Compound & Space group & Case & Method & Remark & Theoretical energy band gap [eV] \\
\hline
Pt2Ni3Al5 & C2/m & - & HSE06 & - & 0.0 \\
Sr4NbSb3O14 & Cm & +2% biaxial strain parallel to (001), zero out-of-plane strain & r²SCAN-L & - & 0.8 \\
Au7Mn2 & P-31m & - & HSE06 & not the ground state & 0.0 \\
Ba3Pb2Nb4O15 & P3m1 & - & MS2 & - & 3.1 \\